Simulation summary

formula & case & method & remark & result \\
\hline
aqueous reaction of the HF$_{2}$⁻ ion with ZrF$_{3}$-NHZr(OH)$_{3}$ (a model cluster for the oxidised surface of zirconium nitride) that breaks the Zr–N bond & 3 additional explicit waters, etchant concentration 1 mol/L, via initial coordination of the entering group to the metal & PBE0-D3(BJ)/SMD//B3LYP-D4 & this method missed its lab check; includes the metal's uptake of water; the metal may hold too few waters; forms with a further bridge, which can be much lower, were left out & ΔG‡(TS2) with respect to the separated reactants for Zr–F bond formation at 25 °C -149.2 kJ/mol \\
the aqueous cleavage of the Si-O bond of Si(OH)3-OC(O)CH3 (a cluster model of deposited SiO2) by HF with H3O⁺ & 3 further explicit waters, etchant at 1 mol/L, its parts already together, associative path & PBE0-D3(BJ)/SMD//B3LYP-D4 & this method missed its lab check; in ωB97M-V/SMD it lies below a neighboring minimum, so is no barrier from that side & Gibbs energy at 25 °C of the second transition state, where the silicon–oxygen bond breaks, referenced to infinitely separated reactants 9.9 kJ/mol \\
oxidation of the germanium model compound Ge(GeH$_{3}$)(OH)$_{2}$–GeH$_{3}$ at its Ge–Ge bond with AcOOH in water & 3 extra explicit H2O, [etchant] = 1 M, multistep oxidation pathway & ωB97M-V/C-PCM//B3LYP-D4 & this method missed its lab check; probably too high, as this functional overestimates saddles with a long O-O bond & G(TS2) − G(separated reactants), 2 Ge–O bonds form, Ge–Ge breaks, O–O breaks, 25 °C 110.1 kJ/mol \\
rupture of the Zr–O linkage of ZrF$_{3}$–OSi(OH)$_{3}$ (a molecular model of zirconium silicate) on reaction with HCl in water & microsolvated by 3 additional H2O, c(preassociated etchant) = 1 mol/L, entering ligand first adds to the metal center & PBE0-D3(BJ)/SMD//B3LYP-D4 & this method missed its lab check; in ωB97M-V/SMD it lies below a neighboring minimum, so is no barrier from that side; includes the metal's uptake of water; the metal may hold too few waters; forms with a further bridge, which can be much lower, were left out & relative Gibbs energy of TS2 (hydrogen transfer, 25 °C, separated reactants as zero) -51.2 kJ/mol \\